DFT results

DFT-r2SCAN run on anatase-type ZrO2, biaxially strained by +2% in the (001) plane finished: E_strain = 9.383 meV atom⁻¹, average in-plane stress (σ_xx + σ_yy)/2 (tensile > 0) = 5.221 GPa
SevenNet-l3i5 (machine-learned potential) run on Ti4Mo2AlSn (space group R-3m, no. 166) finished: lowest q = 0 optical phonon frequency ν_opt (minus sign if imaginary) = 79.65 cm⁻¹